{"compound": "Pb6Au3Gd", "space_group": "Cmcm, No. 63", "method": "PBE+U", "net spin moment [μB/atom]": 0.77}
{"compound": "PtCo3Fe", "space_group": "P21/m, No. 11", "method": "HSE", "net spin moment [μB/atom]": 1.91}
{"compound": "L10 manganese aluminum", "method": "WC", "net spin moment [μB/atom]": 1.19}
{"compound": "GaCo3Ge2", "space_group": "P6/mmm, No. 191", "method": "HSE", "net spin moment [μB/atom]": 0.21}
{"compound": "Ir2FeHf3", "space_group": "P4/mmm, No. 123", "system": "under biaxial strain of +2.4% in the (001) plane, other dimensions fixed", "method": "DFT-LDA", "remark": "doubtful", "net spin moment [μB/atom]": 0.15}
{"compound": "Co3Ag4Cu", "space_group": "P2/m", "system": "+1.5% biaxial strain in the (001) plane", "method": "GGA-PBEsol", "net spin moment [μB/atom]": 0.63}
{"compound": "Ru5MnSi4", "space_group": "P4/mmm, No. 123", "method": "HSE", "remark": "not the ground state", "net spin moment [μB/atom]": 0.42}
{"compound": "Ni2UP2", "space_group": "P4/nmm, No. 129", "method": "DFT-LDA", "net spin moment [μB/atom]": 0.35}
{"compound": "Nb2MnS4Se2", "space_group": "P3m1, No. 156", "system": "ferromagnetic configuration", "method": "rev-vdW-DF2", "net spin moment [μB/atom]": 0.27}
{"compound": "AlFeRuCr", "space_group": "F-43m, No. 216", "method": "TM", "net spin moment [μB/atom]": 0.25}
{"compound": "CeSeF", "space_group": "P4/nmm, No. 129", "method": "GGA-PBEsol", "net spin moment [μB/atom]": 0.32}
{"compound": "CoNi4Ag3", "space_group": "P4mm", "system": "-1.5% biaxial strain in the (100) plane", "method": "r²SCAN", "net spin moment [μB/atom]": 0.54}
{"compound": "Cu3Pt2Co2", "space_group": "C2/m, No. 12", "method": "HSEsol", "net spin moment [μB/atom]": 0.70}
{"compound": "Cd2NiC10N4O8H14Cl4", "space_group": "P-1", "method": "DFT-LDA", "net spin moment [μB/atom]": 0.05}
{"compound": "CoAuMnGe", "space_group": "F-43m, No. 216", "system": "in the unit cell of MnRhCoGe", "method": "DFT-LDA", "net spin moment [μB/atom]": 0.95}
{"compound": "CrCoS2Br2", "system": "2D sheet, uniaxial strain of -1% parallel to the shortest primitive vector", "method": "HSE", "net spin moment [μB/atom]": 0.50}